When Zn2AlGaP2O2 [Pc] is calculated with LDA (remark: doubtful: it includes the strain energy of another functional's geometry), the formation enthalpy is -1.09 eV atom⁻¹.